bare Ge(100), with buckled dimers (p(2×2)), reaction MoO2Cl* → MoO2* + Cl* (further dissociation; following MoO2Cl2 → MoO2Cl* + Cl*; the grafted Mo is bonded to three Ge of the surface), 1.28 nm² cell by r²SCAN+rVV10 → TS distance between the Cl and Ge atoms that become bonded 2.52 Å, d(Mo–Cl) at the TS (bond cleaved) 2.65 Å, lower bound on the imaginary mode frequency at the first-order saddle point 54 cm⁻¹